Simulation summary

With r²SCAN+rVV10, we obtain for MoNi3As3 (Pbcm) a largest atomic moment of 0.87 μB, a magnetisation of 0.00 T, a size of the spin polarisation at Fermi level of 0.00 % and a lead of parallel spins over the best other order of -98 meV per magnetic atom. Calculations on CaIrO3F (Pn-3) with r²SCAN yield a largest atomic moment of 0.43 μB, a magnetisation of 0.00 T, a size of the spin polarisation at Fermi level of 0.00 % and a lead of parallel spins over the best other order of -13 meV per magnetic atom. With r²SCAN, we obtain for GdB2C (Pmma) a largest atomic moment of 6.92 μB, a magnetisation of 0.00 T, a size of the spin polarisation at Fermi level of 0.00 % and a lead of parallel spins over the best other order of -11 meV per magnetic atom. Calculations on Y2ZnRuO6 (P21/c) with r²SCAN yield a largest atomic moment of 1.12 μB, a magnetisation of 0.00 T and a lead of parallel spins over the best other order of -4 meV per magnetic atom. Calculations on Zr2Cr3Si5 (Ima2) with r²SCAN yield a largest atomic moment of 2.69 μB, a magnetisation of 0.00 T, a size of the spin polarisation at Fermi level of 0.00 % and a lead of parallel spins over the best other order of -70 meV per magnetic atom. Calculations on GdSc3O6 (Pcca) with r²SCAN yield a largest atomic moment of 6.83 μB, a magnetisation of 0.00 T and a lead of parallel spins over the best other order of -3 meV per magnetic atom. With r²SCAN, we obtain for VCr3Mn (Cmmm) a largest atomic moment of 2.78 μB, a magnetisation of 0.02 T and a size of the spin polarisation at Fermi level of 21 %. With r²SCAN, we obtain for FeCo2Pt3 (Cmmm) a largest atomic moment of 3.38 μB, a magnetisation of 1.21 T, a size of the spin polarisation at Fermi level of 56 % and a lead of parallel spins over the best other order of 9 meV per magnetic atom. With r²SCAN+rVV10, we obtain for K4NaBi11Fe12O38 (I-4m2) a largest atomic moment of 3.74 μB, a magnetisation of 0.00 T and a lead of parallel spins over the best other order of -221 meV per magnetic atom. Calculations on MgMoO3 (Cc) with r²SCAN+U yield a largest atomic moment of 1.08 μB, a magnetisation of 0.00 T and a lead of parallel spins over the best other order of -3 meV per magnetic atom. Calculations on NiTcO3 (R3c) with r²SCAN+U yield a largest atomic moment of 1.65 μB, a magnetisation of 0.00 T and a lead of parallel spins over the best other order of -116.2 meV per magnetic atom. Calculations on GaGeO4(CO2) (Pmmn) with r²SCAN+rVV10 (remark: the magnetic order is undecided) yield a largest atomic moment of 0.59 μB, a magnetisation of 0.10 T and a lead of parallel spins over the best other order of 0.0 meV per magnetic atom.